{"compound": "monoclinic FePdOSe", "space_group": "Pm, #6", "method": "DFT-PBEsol", "remark": "doubtful: it includes the strain energy of another functional's geometry", "formation energy [eV/atom]": -0.35}
{"compound": "hexagonal ordered In0.5Ga0.5S", "space_group": "P-6m2, #187", "system": "+3% equibiaxial strain in (0001)", "method": "MACE-MPA-0+D3(BJ) (machine-learned potential)", "volume [Å³/atom]": 25.7}
{"compound": "wurtzite magnesium telluride", "system": "+0.8% [0001] uniaxial strain", "method": "DFT-PBE", "low-frequency dielectric constant": 8.0, "observed": "unstrained MgTe (β, wurtzite, P63mc): static permittivity 6.1"}
{"compound": "rhombohedral SnSi3C2Ge2", "space_group": "R3m, #160", "method": "PET-OMat-S (machine-learned potential)", "remark": "doubtful: it includes the strain energy of another functional's geometry", "formation energy [eV/atom]": 0.20}
{"compound": "trigonal GaIn2Sb2As", "space_group": "P3m1, #156", "method": "MACE-MPA-0 (machine-learned potential)", "wavenumber of the lowest-lying optical phonon at the Brillouin zone centre (negative if imaginary) [1/cm]": 34.03}
{"compound": "LiPt4PBi2", "space_group": "P4/mmm", "method": "DFT-PBEsol", "density of states within about 0.2 eV of the Fermi energy [states/eV per atom]": 0.536}
{"compound": "cubic lutetium oxide", "method": "DFT-PBEsol", "density [g/cm3]": 9.632, "average nearest-neighbor distance [Å]": 2.188, "observed": "density 9.41 g/cm³ (cubic, 298 K)"}
{"compound": "MgMnSe2", "space_group": "P-4m2", "method": "PET-OMat-S (machine-learned potential)", "Debye temperature Θ_D from the average sound velocity [K]": 212.0}